Computed values

* a-InGaZnO₄ (low density, 5.24 g/cc), In atom (neighbours O at 2.07, 2.07, 2.13, 2.18 and 2.25 Å; nearest metal Ga at 2.92 Å; 4.97 Å from the defect) at an O vacancy (charge +1; the missing O was bonded to 1 In and 2 Zn; nearest metals Zn at 2.0 Å, In at 2.2 Å, Zn at 2.9 Å, Ga at 3.1 Å and Ga at 3.3 Å): LAK on r²SCAN geometries (remark: not checked against measurements; a learned potential made the glass; it may ionize in a larger cell; the isotropic part lacks core polarization; this form is never the stable one in HSE06) Fermi contact term for ¹¹⁵In 205 MHz, ¹¹⁵In HFCC (smallest-magnitude principal component) 204 MHz, principal hyperfine parameter Aii of ¹¹⁵In (second largest in magnitude) 204 MHz, ¹¹⁵In hyperfine coupling tensor principal component (largest in magnitude) 209 MHz